First-principles data

Formula & Space group & System & Functional & Remark & Result \\
\hline
Ta-adsorbed bcc W(110), 1 Ta atom per simulation cell & - & simulation cell covering 114 Å² of surface & PBEsol+SOC + Boltzmann transport & the same calculation in r2SCAN missed its lab check & diffuseness 1 - p of electron scattering (share of drift momentum lost, 0 if specular) 0.424; added resistivity times thickness per surface of a thick film (averaged over current directions) 6.69 μΩ cm nm; added resistivity times thickness per surface of a thick film (current along [001]) 8.10 μΩ cm nm; added resistivity times thickness per surface of a thick film (current along [1-10]) 5.27 μΩ cm nm; diffuse-scattering cross-section per defect 40.6 Å²; rise in resistivity times thickness over the clean surface's, scaled to one defect per nm² 6.40 μΩ cm nm \\
an interstitial O2 molecule in amorphous In-Ga oxide (In:Ga = 2:1) & - & at a site beside a void where it rests at charge 0 as a triplet O2 molecule, with O bonded to In at 2.40 Å, and O bonded to In at 2.63 Å & hybrid DFT (HSE06) & a learned potential made the glass; not checked against measurements, and a related check on crystals missed; one site in one model & transition level below conduction band (0/-2) 0.78 eV; transition level below conduction band (0/-1) 1.32 eV; transition level below conduction band (-1/-2) 0.24 eV \\
beta-Ga₂O₃ & No. 12 & nitrogen-on-oxygen substitution (NO), S = 1/2 center of charge +2 and roughly C1 symmetry, on the O site coordinated by 3 Ga at 1.91 Å on average & PBEsol on HSE06 geometries & - & net spin on all the Ga atoms 0.02 electrons; net spin on all the N atoms 0.62 electrons; net spin on all the O atoms 0.36 electrons \\
single C-for-Si substitution 2.1 Å under the terminating Sc plane of ScSi(010) & - & axes c < a < b & rev-vdW-DF2 & this method missed its lab check on pure metals & substitution energy (C taken from gaseous CH4 minus 2 H2, Si returned to solid Si) 3.20 eV \\
single V adatom on a free-standing pristine InSe monolayer & - & adatom at its adsorption site, supercell with 64 sheet atoms & r²SCAN+rVV10 & the spin state depends on the k-mesh & highest filled level relative to the vacuum (on the atom's side) -4.08 eV; lowest empty level relative to the vacuum (on the atom's side) -3.92 eV \\
V_O–N complex near the a-Al₂O₃/a-In₃GaZn₂O₈ interface & - & at a depth of 6.7 Å in amorphous In₃GaZn₂O₈ from interface 2 & DFT (r2SCAN) & one site in one model; the defect moves or rebonds away from this site; a lower structure may be missing; includes a wider rearrangement of the stack; an unsure charge correction; not checked against measurements & passivation reaction energy (negative if exothermic) exchanging atoms with N2 molecules (Fermi level at mid-gap of amorphous In3GaZn2O8) 3.29 eV; passivation reaction energy (negative if exothermic) from NH3, releasing 3/2 H2 (Fermi level at mid-gap of amorphous In3GaZn2O8) 4.28 eV \\
antipolar orthorhombic (Pbca) Hf0.5Zr0.5O2 with Ce on 6.25% of the cation sites & - & clamped to the polar phase's (111) plane at -2% biaxial strain, in its own lowest orientation, one quasi-random Hf15Zr15Ce2O64 cell & DFT (PBEsol) & not checked against measurements & energy relative to the polar Pca21 film -10.8 meV per formula unit \\
non-crystalline In₂O₃ & - & O atom (bonded to 4 In; 3.19 Å from the defect) at an O vacancy (charge 0; the missing O was bonded to 4 In; nearest metals In at 1.8 Å, In at 2.2 Å, In at 2.9 Å, In at 3.0 Å and In at 3.1 Å) & DFT (r2SCAN) & not checked against measurements; a learned potential made the glass; it may ionize in a larger cell; includes a lasting rearrangement of the glass; with the core hole its sign may differ & initial-state O 1s binding-energy shift (relative to its element's mean in the defect-free film) 0.56 eV; initial-state O 1s binding-energy shift (relative to the same atom without the defect) 0.33 eV \\
amorphous Si₃N₄ with surface densities of 4.3 NH₂ and 4.3 NH per nm² & - & reaction [C2F3O2]* + Mo(CO)6 → [C2F3O2]Mo(CO)5* + CO at a full inhibitor layer of CF3COOH (bound by CF3COOH + NH2* → C2O2F3* + NH3; 3.4 per nm²), surface cell area 1.16 nm² & ωB97M-V//r²SCAN+rVV10 & not checked against measurements; its edge-sharing tetrahedra may be unusually reactive; one patch of a glass that a learned potential made; the slab has a lower form & transition-state energy (relative to the separated reactants) 0.76 eV; activation barrier (from the adsorbed state) 1.46 eV; reaction energy (from the separated reactants to the adsorbed products) 0.47 eV; reaction energy (from the separated reactants to the separated products) 0.48 eV \\
dried amorphous SiO₂ substrate with exposed, strained silicon sites and 1.4 × 10¹⁴ free OH groups per cm² & - & N atom (bonded to H and 2 Si, and to Si of the surface) of intact adsorbed SiMe3(NHSiMe3), adsorbed at a surface density of 0.69 × 10¹⁴ per cm² & r²SCAN on r²SCAN+rVV10 geometries & one small patch, and a learned potential made the glass; the surface is metastable, as it has a lower form & Bader charge of N (ground state) -1.99 e; Bader charge of N (with the core hole, counting its charge) -1.59 e; adsorbate's gain of Bader electrons with the core hole (which overstates the charge transfer) 0.15 \\
isolated Ag⁰–Ta⁰ atom pair & - & lowest-energy state found, classical scattering from the repulsive branch, Ta incident on Ag at rest, as a function of laboratory energy & scalar-relativistic r²SCAN & not checked against measurements & nuclear stopping cross section (at 268 eV) 634 eV Å²; nuclear stopping cross section (at 803 eV) 1250 eV Å²; nuclear stopping cross section (at 2677 eV) 2470 eV Å²; nuclear stopping cross section (at 8032 eV) 4210 eV Å² \\
(011̄2) GaF₃ at the fivefold site & - & reaction Ga(HCOO)* + F* + HCOOH(g) → Ga(HCOO)2* + HF(g) at a top Ga atom (originally bonded to 5 F), 2.01 nm² supercell & ωB97M-V//r²SCAN+rVV10 & not checked against measurements; a state may be metastable & reaction energy of the ligand's uptake -0.38 eV \\